DFT results

MnTiNbSe4 (P1) by DFT-r2SCAN → DOS at EF 0.13 per eV per atom
tetragonal Ba2SrCaPd (P4/mmm) by DFT-r2SCAN → DOS at EF 0.78 per eV per atom
tetragonal ScCoRh2C (P4/mmm) by DFT-r2SCAN → DOS at EF 0.28 per eV per atom
HfTiZnC (R3m) by DFT-r2SCAN → DOS at EF 0.50 per eV per atom
tetragonal Sr2Pd3PtBi4 (P-4m2) by r2SCAN+rVV10 → DOS at EF 0.45 per eV per atom
monoclinic La8Co2Ru (C2/m) by DFT-r2SCAN → DOS at EF 0.83 per eV per atom
Heusler Ni2ZrGa by DFT-r2SCAN → DOS at EF 0.80 per eV per atom
orthorhombic La3ThN4 (Cmmm) by DFT-r2SCAN → DOS at EF 0.20 per eV per atom
double hexagonal close-packed cerium by DFT-r2SCAN → DOS at EF 1.92 per eV per atom
orthorhombic Ag2ZnGa3 (Pmm2) by DFT-r2SCAN → DOS at EF 0.30 per eV per atom
YbPd2Ge2 (I4/mmm) by DFT-r2SCAN → DOS at EF 0.83 per eV per atom
orthorhombic Zr3Bi2 (Pnma) by r2SCAN+rVV10 → DOS at EF 0.54 per eV per atom
monoclinic La6BiSb5 (C2/m) by r2SCAN+rVV10 → DOS at EF 0.071 per eV per atom
tetragonal Ba3CaPt (P4_1) by DFT-r2SCAN → DOS at EF 0.77 per eV per atom
Y5SeS4 (C2/m) by DFT-r2SCAN → DOS at EF 0.45 per eV per atom
monoclinic NiV2S4 (C2/m) by DFT-r2SCAN → DOS at EF 0.22 per eV per atom
beta-NbPt3 by DFT-r2SCAN → DOS at EF 0.40 per eV per atom
monoclinic MnNiP6 (C2/m) by DFT-r2SCAN → DOS at EF 0.19 per eV per atom
Zr6PTe2 (P-62m) by DFT-r2SCAN → DOS at EF 1.10 per eV per atom
orthorhombic PrNi12B6 (Cmc2_1) by DFT-r2SCAN → DOS at EF 0.45 per eV per atom
tetragonal SrAgAs (I4_1md) by r2SCAN+rVV10 → DOS at EF 0.028 per eV per atom
Fe3Ni (I4/mmm) by DFT-r2SCAN → DOS at EF 0.51 per eV per atom
hexagonal ordered Sc1.5Al0.5N (P6_3/mmc) by DFT-r2SCAN → DOS at EF 0.35 per eV per atom
tetragonal Ca2Pt4InGa3 (P-4m2) by DFT-r2SCAN → DOS at EF 0.43 per eV per atom